{"compound": "monoclinic Pt3S3Se2Te", "space_group": "Cm, #8", "method": "LDA", "remark": "doubtful: it includes the strain energy of another functional's geometry", "energy of mixing from PtSSe and PtSTe in the Cm structure [meV/atom]": -1.800}